Simulation summary

PBEsol predicts that rhombohedral Ba2SrTeO6 in R-3, #148 has an E_f of -2.46 eV atom⁻¹. PET-MAD-S 1.6 (machine-learned potential) gives BeSe in P42/mnm (-1% uniaxial strain along [001]) an energy relative to the unstrained structure of 0.728 meV per atom and a uniaxial tensile stress (negative in compression) of -1.360 GPa. SevenNet-l3i5 (machine-learned potential) predicts that rhombohedral RuIr4 in R-3m, #166 has a Hill shear modulus of 122.6 GPa, a Hill Young's modulus EH of 329.4 GPa, a single-crystal elastic constant C11 of 544.2 GPa, a single-crystal elastic constant C12 of 268.6 GPa, a single-crystal elastic constant C13 of 239.1 GPa and a single-crystal elastic constant C33 of 580.7 GPa. LDA predicts that Ga4Al3P3Sb4 in R3m (+6.75% shear strain between [0001] and [1-100]) has an energy relative to the unstrained structure of 12.29 meV per atom and a shear component of the stress tensor of 2.430 GPa.